Computed values

r2SCAN meta-GGA run on Au5Sn2Sb2 (space group C2/m) finished: lowest q = 0 optical phonon frequency ν_opt (minus sign if imaginary) = 18.75 cm-1
DFT (PBEsol) run on Ag2 Hg1 S3 Sn1 Te1 (space group #8) finished: lowest q = 0 optical phonon frequency ν_opt (minus sign if imaginary) = 23.08 cm-1
DFT (PBEsol) run on Al4 Co5 Fe1 (space group #123) finished: lowest q = 0 optical phonon frequency ν_opt (minus sign if imaginary) = 104.1 cm-1
PET-OMAD-S (machine-learned potential) run on Mg4La2IrRh (space group Amm2) finished: lowest q = 0 optical phonon frequency ν_opt (minus sign if imaginary) = 56.47 cm-1
DFT (PBEsol) run on As2 Cs1 In1 Mg1 (space group #12) finished: lowest q = 0 optical phonon frequency ν_opt (minus sign if imaginary) = 37.26 cm-1
PET-OMat-S (machine-learned potential) run on B1 Ga4 P5 (space group #160) finished: lowest q = 0 optical phonon frequency ν_opt (minus sign if imaginary) = 60.05 cm-1
DFT (PBEsol) run on Al4 Cu1 Pt1 (space group #12) finished: lowest q = 0 optical phonon frequency ν_opt (minus sign if imaginary) = 77.50 cm-1